Computed values

MS1 gives Ni₂Co₃ (space group I4/mmm) a density of states N(E) averaged over approximately E_F ± 0.2 eV of 0.630 states/eV per atom, a spin polarisation in the vicinity of the Fermi level of -53.32 % and a maximum local spin moment of 1.953 Bohr magnetons.
OFR2 predicts that Rb₂CrBr₄ (space group I4/mmm) (with the lattice vectors of Rb₂CrCl₄) has a density of states N(E) averaged over approximately E_F ± 0.2 eV of 0.134 states/eV per atom, a spin polarisation in the vicinity of the Fermi level of 100 % and a maximum local spin moment of 3.708 Bohr magnetons.
vdW-DF2 predicts that MgFe₂SiP (space group I4mm) has a density of states N(E) averaged over approximately E_F ± 0.2 eV of 0.815 states/eV per atom.
SCAN predicts that AgAl₇ (space group P1̄) has a density of states N(E) averaged over approximately E_F ± 0.2 eV of 0.333 states/eV per atom.
r2SCAN gives Ti₄PAsBi₂ (space group P2/m) a density of states N(E) averaged over approximately E_F ± 0.2 eV of 0.608 states/eV per atom.
SCAN gives L12-ordered Au₃Cu (-2% isotropic strain within the (110) plane) (remark: doubtful: the k-mesh, or the interpolation on it, may be too coarse) a density of states N(E) averaged over approximately E_F ± 0.2 eV of 0.285 states/eV per atom and an avg. Fermi velocity v_F of 8.797 10⁵ m/s.
vdW-DF-C09 gives BaPdSn (space group P6₃/mmc) a density of states N(E) averaged over approximately E_F ± 0.2 eV of 1.114 states/eV per atom.
HSE06 gives CuCdAs (space group P6₃mc) a density of states N(E) averaged over approximately E_F ± 0.2 eV of 0.027 states/eV per atom, a modulus of rigidity (Hill average) of 23.40 GPa, a Hill-averaged Young's modulus of 62.56 GPa, a C11 of 122.5 GPa, a C12 of 52.17 GPa and a C13 of 34.34 GPa.
HSE12s predicts that Sc₃RhNi₂ (space group P4/mmm) has a density of states N(E) averaged over approximately E_F ± 0.2 eV of 0.450 states/eV per atom.
LDA gives Sr₂RuAlO₆ (space group Fm3̄m) (+0.5% isotropic strain within the (001) plane) (remark: not the ground state) a density of states N(E) averaged over approximately E_F ± 0.2 eV of 0.500 states/eV per atom, a spin polarisation in the vicinity of the Fermi level of -2.44 % and a maximum local spin moment of 1.016 Bohr magnetons.
vdW-DF3-opt2 gives Ir₂PdAl₃ (space group P4/mmm) a density of states N(E) averaged over approximately E_F ± 0.2 eV of 0.189 states/eV per atom.
HSE06 gives Ba₂Ir (space group P6₃mc) a density of states N(E) averaged over approximately E_F ± 0.2 eV of 0.580 states/eV per atom.
r2SCAN predicts that ZnSnBi₂ (space group I4̄2d) (uniaxial strain ∥ [001]: +1.5%) has a density of states N(E) averaged over approximately E_F ± 0.2 eV of 0.058 states/eV per atom, a strain energy of 0.880 meV atom⁻¹ and a stress along the uniaxial loading direction (positive for tension) of 0.551 GPa.
rev-vdW-DF2 predicts that NbMo (space group Imma) has a density of states N(E) averaged over approximately E_F ± 0.2 eV of 0.612 states/eV per atom and an avg. Fermi velocity v_F of 6.617 10⁵ m/s.
r2SCAN+D3(BJ) gives SbO₂At (space group Cmcm) (-1% isotropic strain within the (001) plane) (remark: doubtful) a density of states N(E) averaged over approximately E_F ± 0.2 eV of 0.282 states/eV per atom.
MS-B86bl gives RuCuIr₂ (space group Fm3̄m) a density of states N(E) averaged over approximately E_F ± 0.2 eV of 1.141 states/eV per atom, an avg. Fermi velocity v_F of 2.326 10⁵ m/s, a spin polarisation in the vicinity of the Fermi level of 12.58 % and a maximum local spin moment of 1.454 Bohr magnetons.
r2SCAN gives Mo₇Rh (space group P4/mmm) a density of states N(E) averaged over approximately E_F ± 0.2 eV of 1.006 states/eV per atom.
PBEsol+D3(BJ) predicts that MgGa₂Ge (space group P4/mmm) has a density of states N(E) averaged over approximately E_F ± 0.2 eV of 0.398 states/eV per atom.
PBEsol gives Ir₂CuPt (space group Fm3̄m) a density of states N(E) averaged over approximately E_F ± 0.2 eV of 1.185 states/eV per atom and an avg. Fermi velocity v_F of 2.411 10⁵ m/s.
MS1 predicts that Si₄CGe₃ (space group Amm2) has a density of states N(E) averaged over approximately E_F ± 0.2 eV of 0.043 states/eV per atom.
HSE12s predicts that ordered Ba₀.₅Sr₀.₅ (space group Pmmn) has a density of states N(E) averaged over approximately E_F ± 0.2 eV of 1.182 states/eV per atom and an avg. Fermi velocity v_F of 2.124 10⁵ m/s.
PBEsol predicts that Ga₃PSb₂ (space group P3m1) has a density of states N(E) averaged over approximately E_F ± 0.2 eV of 0.050 states/eV per atom.
r2SCAN-L gives TiIrCu (space group I4mm) (with the lattice vectors of TiNiCu) a density of states N(E) averaged over approximately E_F ± 0.2 eV of 0.289 states/eV per atom and an avg. Fermi velocity v_F of 2.948 10⁵ m/s.
r2SCAN predicts that AuCu (space group I4₁/amd) has a density of states N(E) averaged over approximately E_F ± 0.2 eV of 0.271 states/eV per atom and an avg. Fermi velocity v_F of 11.80 10⁵ m/s.